PBEsol predicts that the Sc3NiC4 (100) surface [No. 71] (6.8 Å film) has a work function of 3.77 eV.